formula; symmetry; case; functional; remark; result
rutile TiO2; P42/mnm; vacancy of O, charge 0, spin 1, about C1 symmetry, nucleus: O with 3 Ti at 1.87 to 2.00 Å, 9.32 Å from the atom with the most spin; r2SCAN on HSE06 geometries; the sign means little, as η is near 1; CQ(¹⁷O) -1.21 MHz
the reaction Si2Cl6* → SiCl2SiCl3* + Cl* on Si-terminated PtSi(011) (axes b < a < c) precovered with 3.8 PF3 per nm²; -; 1.58 nm² cell; RPBE//rev-vdW-DF2; "the layer has a lower arrangement that the search missed; the surface itself rearranges; DFT didn't follow the whole path"; ETS − E(gas-phase reactant) 3.10 eV
amorphous 3:2:1 indium-gallium-zinc oxide; -; In atom (bonded to 5 O at 2.10 to 2.25 Å), quenched, defect-free, sample ID 7; HSE06 on r2SCAN geometries; "such values missed their lab check, which had only other elements; a learned potential made the glass"; indium-115 quadrupolar coupling C_Q 259 MHz
monoclinic HfO2; -; S_O–Al_Hf complex, charge +3, on the O site with 3 Hf at 2.04 to 2.14 Å, atom: Hf with 6 O at 2.02 to 2.23 Å and 1 S at 2.68 Å, 2.3 Å from the defect; DFT-r2SCAN; -; "ground-state Bader charge of Hf 2.58 e; Bader charge difference Δq of Hf (defective minus pristine crystal) -0.07 e"
amorphous Ga-Zn mixed oxide with a molar Ga-to-Zn ratio of 1:1; -; "Zn atom (with a share of the trapped electrons; neighbours O at 1.93, 2.13 and 2.21 Å; nearest metal Ga at 2.39 Å; 1.84 Å from the defect) at an O vacancy (charge 0; the missing O was bonded to 2 Ga and 1 Zn; nearest metals Ga at 1.4 Å, Zn at 1.8 Å, Ga at 2.0 Å, Zn at 3.1 Å and Zn at 3.2 Å)"; HSE06 on r2SCAN geometries; "such values missed their lab check; a learned potential made the glass"; "⁶⁷Zn NQCC (C_Q) 25.8 MHz; EFG tensor asymmetry 0.77"
α-Al2O3; R-3c; Zn on Al's site next to a vacancy of Al, charge -1, spin 3/2, about C1 symmetry, nucleus: Al with 6 O at 1.82 to 2.00 Å, 3.71 Å from the atom with the most spin, mean of 2 alike; DD-PBE0 on HSE06 geometries; "the ground state is unsure; the isotropic part lacks core polarization"; "isotropic ²⁷Al HFCC -8.38 MHz; ²⁷Al anisotropic hyperfine constant b (A∥ = a + 2b) 0.50 MHz"
amorphous 3:1:1 indium-gallium-zinc oxide; -; "O atom (bonded to 2 In and 2 Ga; to 2 In and 1 Ga without the defect; 3.71 Å from the defect) at an O vacancy with one H 2.1 Å away (charge -1; as H on metal; the missing O was bonded to 1 In and 3 Zn; the metals nearest to the vacant site are Zn at 1.6 Å, Zn at 1.9 Å, In at 2.0 Å, Zn at 2.7 Å and Zn at 3.3 Å)"; DFT-r2SCAN; "such values missed their lab check; a learned potential made the glass; it may ionize in a larger cell; metals trap two of the electrons, and in HSE06 such forms are almost never as stable as charge +1"; "¹⁷O QCC (C_Q) 2.15 MHz; EFG tensor asymmetry 0.73"
zinc-blende SiGe; F-43m; interstitial F next to interstitial O, an ordered alloy, charge 0, spin 1/2, about Cs symmetry, nucleus: O with 1 Si at 1.62 Å and 1 Ge at 1.86 Å, part of the defect, 2.61 Å from the atom with the most spin; r2SCAN on HSE06 geometries; "this charge is never the stable one; sensitive to the k-mesh; in a test radical the isotropic part was over 25% off the all-electron value"; "a_iso(¹⁷O) -55.1 MHz; electron–nuclear dipolar coupling constant T for ¹⁷O (A∥ = A_iso + 2T) -4.58 MHz"
slab of Ge(100)-(2×1) with one OH and one H bonded to every dimer, OH lining one side of the row and H the other; -; etch step (*Ge)2(*GeH)Ge(OH) + HCl(g) → (*Ge)2(*GeH)GeCl + H2O(g) (HCl replacing OH), Ge site (starting bonds O 1.80, Ge 2.44, Ge 2.45, Ge 2.52 Å) whose 1.80 Å bond is broken, cell area 1.28 nm²; transition-state theory on r2SCAN+rVV10; "this method missed its lab check on barriers; a higher saddle may lie on the way; a proton is already shared or passed in the adsorbed state; the saddle covers only a later part of the step"; "base-10 logarithm of the first-order rate constant in s⁻¹ for reaction of the adsorbed reactant at 25 °C 9.4; base-10 logarithm of the first-order rate constant in s⁻¹ for reaction of the adsorbed reactant at 250 °C 10.9; base-10 logarithm of the first-order rate constant in s⁻¹ for reaction of the adsorbed reactant at 600 °C 11.8"
atomic F adsorbed on Al-terminated RuAl(100) precovered with 14.9 F per nm²; -; 1.07 nm² cell; RPBE//rev-vdW-DF2; "the same calculation in rev-vdW-DF2 missed its lab check on clean surfaces; the surface itself rearranges; the layer rearranges into a higher form than its reference, and a lower one may exist"; "adsorption energy ΔE_ads (exothermic negative) -3.95 eV; change in adsorption energy relative to the clean surface (positive = weaker binding) 1.61 eV"
w-GaN:Nd with Nd at 25% of cation sites; -; σ = 0, single SQS configuration, Ga36Nd12N48; HSE06 on r2SCAN+rVV10 geometries; "this method missed its lab check; 4f levels left out"; calculated band-gap energy (counting any defect levels) 2.66 eV
reactant complex of the gas-phase abstraction Ru(CH2CHCHCH2)(PhEt) + NH2 → Ru(cyclo[C(CHCH3)CHCHCHCHCH])(CH2CHCHCH2) + NH3; -; "doublet; PhEt: ethylbenzene"; ωB97X-D3(BJ); -; "scissile C–H bond distance 1.10 Å; MBO(C–H) for the bond broken during the reaction 0.94; N–H separation for the bond created by the reaction 2.71 Å; Mayer bond order of the N–H bond formed in the reaction 0.00"